First-principles data

gaseous SnF3(NH2), name: amidotrifluorotin by binary-encounter-Bethe (BEB) theory on G0W0 levels//ωB97X-D3(BJ) (remark: not checked against measurements) -> total electron-impact ionization cross section at 12 eV 0.0137 Å², total electron-impact ionization cross section at 15 eV 0.249 Å², total electron-impact ionization cross section at 20 eV 1.78 Å², total electron-impact ionization cross section at 30 eV 4.62 Å², total electron-impact ionization cross section at 50 eV 7.53 Å², total electron-impact ionization cross section at 70 eV 8.61 Å²
gaseous WO2I2, name: diiododioxotungsten by binary-encounter-Bethe (BEB) theory on G0W0 levels//ωB97X-D3(BJ) (remark: not checked against measurements) -> total electron-impact ionization cross section at 12 eV 0.799 Å², total electron-impact ionization cross section at 15 eV 3.40 Å², total electron-impact ionization cross section at 20 eV 7.68 Å², total electron-impact ionization cross section at 30 eV 13.0 Å², total electron-impact ionization cross section at 50 eV 16.7 Å², total electron-impact ionization cross section at 70 eV 17.2 Å²
gaseous TiF4(PH3), name: tetrafluoro(phosphine)titanium by binary-encounter-Bethe (BEB) theory on G0W0 levels//ωB97X-D3(BJ) (remark: not checked against measurements) -> total electron-impact ionization cross section at 12 eV 0.0416 Å², total electron-impact ionization cross section at 15 eV 0.368 Å², total electron-impact ionization cross section at 20 eV 2.66 Å², total electron-impact ionization cross section at 30 eV 6.56 Å², total electron-impact ionization cross section at 50 eV 10.3 Å², total electron-impact ionization cross section at 70 eV 11.7 Å²
gaseous SnCl4(NH3), name: amminetetrachlorotin by binary-encounter-Bethe (BEB) theory on G0W0 levels//ωB97X-D3(BJ) (remark: not checked against measurements) -> total electron-impact ionization cross section at 12 eV 0.196 Å², total electron-impact ionization cross section at 15 eV 3.04 Å², total electron-impact ionization cross section at 20 eV 8.00 Å², total electron-impact ionization cross section at 30 eV 14.6 Å², total electron-impact ionization cross section at 50 eV 19.7 Å², total electron-impact ionization cross section at 70 eV 20.4 Å²
gaseous TaCl4(OiPr), name: tetrachloro(isopropoxo)tantalum by binary-encounter-Bethe (BEB) theory on G0W0 levels//ωB97X-D3(BJ) (remark: not checked against measurements) -> total electron-impact ionization cross section at 12 eV 0.426 Å², total electron-impact ionization cross section at 15 eV 3.50 Å², total electron-impact ionization cross section at 20 eV 10.2 Å², total electron-impact ionization cross section at 30 eV 19.3 Å², total electron-impact ionization cross section at 50 eV 26.6 Å², total electron-impact ionization cross section at 70 eV 28.0 Å²
gaseous EtOH, name: ethanol by binary-encounter-Bethe (BEB) theory on G0W0 levels//ωB97X-D3(BJ) (remark: not checked against measurements) -> total electron-impact ionization cross section at 12 eV 0.0812 Å², total electron-impact ionization cross section at 15 eV 0.651 Å², total electron-impact ionization cross section at 20 eV 2.27 Å², total electron-impact ionization cross section at 30 eV 4.89 Å², total electron-impact ionization cross section at 50 eV 7.23 Å², total electron-impact ionization cross section at 70 eV 7.85 Å²
gaseous GeCl3(SMe), name: trichloro(methanethiolato)germane by binary-encounter-Bethe (BEB) theory on G0W0 levels//ωB97X-D3(BJ) (remark: not checked against measurements) -> total electron-impact ionization cross section at 12 eV 0.387 Å², total electron-impact ionization cross section at 15 eV 2.81 Å², total electron-impact ionization cross section at 20 eV 7.70 Å², total electron-impact ionization cross section at 30 eV 14.3 Å², total electron-impact ionization cross section at 50 eV 19.2 Å², total electron-impact ionization cross section at 70 eV 19.8 Å²
gaseous CHCl2Br, name: bromodichloromethane by binary-encounter-Bethe (BEB) theory on G0W0 levels//ωB97X-D3(BJ) (remark: not checked against measurements) -> total electron-impact ionization cross section at 12 eV 0.266 Å², total electron-impact ionization cross section at 15 eV 2.05 Å², total electron-impact ionization cross section at 20 eV 5.18 Å², total electron-impact ionization cross section at 30 eV 9.40 Å², total electron-impact ionization cross section at 50 eV 12.7 Å², total electron-impact ionization cross section at 70 eV 13.1 Å²